Calculated properties

1. Al₆MoTi in P4/mmm, no. 123, V_Ti⁰ center, 32-atom simulation cell: r2SCAN meta-GGA average outward movement of the atoms coordinating the defect site -0.017 Å, maximum host-atom displacement Δr_max 0.119 Å
2. Cd₃O₂Cl₂ in P2₁/c, no. 14: HSE06 hybrid DFT smallest interatomic separation 2.135 Å
3. Ru₂Co₃Ir₄ in Imm2, no. 44: GGA-PBEsol volume per atom 13 Å³/atom
4. Ta3WMo8 in Immm, (001) surface, 14.3 Å film: GGA-PBEsol surface formation energy 3.8 J m⁻²
5. Sn₈Rh₄LaCa₃ in Cm, no. 8: r2SCAN meta-GGA volume per atom 23 Å³/atom
6. Nb2W2S5Te3 in P3m1, neutral Te-on-S antisite (site 5 of 5), 36-atom cell, from the pure elements: DFT-LDA (remark: doubtful: it includes the strain energy of another functional's geometry) E_f 0.9 eV
7. Ni₄Ir in I4/m, no. 87, (110) surface plane, d_slab = 11.9 Å: GGA-PBEsol average DOS within approximately ±0.2 eV of the Fermi level 1.755 states/eV per atom, spin polarization near the Fermi level -11.86 %, maximum local spin moment 0.435 μB
8. SnInAg in P2/m, no. 10: DFT-LDA (remark: doubtful: it includes the strain energy of another functional's geometry) formation energy from the elements 0.0 eV per atom
9. Cr₄GaCuS₈ in F4̄3m, no. 216, Cuᵢ⁰ center, 28-atom simulation cell, with respect to the elemental phases: SOGGA11 (remark: not the ground state; doubtful: it includes the strain energy of another functional's geometry) E_f 1.3 eV
10. Ag₃Ti₃S₈ in R3̄m, no. 166: PET-MAD-S 1.6 (machine-learned potential) volume per atom 20 Å³/atom
11. VMn₂B₄ in P1, no. 1: GGA-PBEsol volume per atom 8 Å³/atom
12. Hf₄SiN₂ in Cmcm, no. 63: r2SCAN meta-GGA average DOS within approximately ±0.4 eV of the Fermi level 0.347 states/eV per atom